| compound | space group | theory | remark | bulk elastic modulus [GPa] |
|---|---|---|---|---|
| KGeH₃ | P2₁/m | PET-MAD-S 1.6 (machine-learned potential) | - | 11 |
| RbBrCl2 | R-3m | GGA-PBEsol | - | 13 |
| BaCdS₂ | R-3m | PET-OMat-S (machine-learned potential) | - | 25 |
| TeSe₃O₁₂ | P2 | MACE-MPA-0 (machine-learned potential) | - | 74 |
| ZrNiSi | Imma | GGA-PBEsol | - | 181 |
| AuAlSiSe₄ | I-4 | vdW-DF3-opt1 | - | 45 |
| LaYSeTe | R3m | PET-MAD-S 1.6 (machine-learned potential) | - | 63 |
| Pb₆SeTe₅ | C2/m | GGA-PBEsol | - | 46 |
| Ti₃NbCN₃ | R3m | PET-MAD-S 1.6 (machine-learned potential) | - | 255 |
| ordered Ba₀.₅Sr₀.₅Mg | P4/mmm | HSEsol | - | 19 |
| ScPdGa | P-6m2 | HSE06 | - | 109 |
| Ti2SO2 | C2 | GGA-PBEsol | - | 128 |
| CsCaScF6 | P-6 | GGA-PBEsol | - | 76 |
| Y2ZnPd3 | R-3m | HSE06 | - | 107 |
| K2InBr5 | C2 | GGA-PBEsol | - | 8 |
| Rb₃TaSe₂Po₂ | Fmm2 | PET-MAD-S 1.6 (machine-learned potential) | - | 14 |
| MoNbW₂C₂ | Pm | SevenNet-0 (machine-learned potential) | - | 259 |
| K₂TeCl₄ | I4/mmm | GGA-PBEsol | - | 12 |
| BaLaV₂O₅ | P4/mmm | MACE-MPA-0 (machine-learned potential) | - | 116 |
| Zr₃GeO₈ | P-43m | HSE06 | - | 241 |
| ordered CdS₀.₅Se₀.₂₅Te₀.₂₅ | I-42m | PET-MAD-S 1.6 (machine-learned potential) | - | 50 |
| ordered Mg₀.₄Cd₀.₂Zn₀.₄O | R3m | PET-OMat-S (machine-learned potential) | - | 112 |
| CoCu₄Sn | F-43m | HSE06 | not the ground state | 108 |
| ZnZr₃Ti₂ | P4/mmm | PET-OMat-S (machine-learned potential) | - | 90 |